First-principles data

Within r2SCAN+rVV10, an F atom (bonded to Si of the surface; F-surface Si 1.64 Å) of reacted F2 (split into 2 × F (on Si)) on Cl/Si(100)-(2×1) (1 ML, one Cl per dimer atom) (θ = 0.85 nm⁻²) (remark: other products may be lower) is found to have a z − z(top heavy atom of the adsorbate-free surface) of -2.1 Å.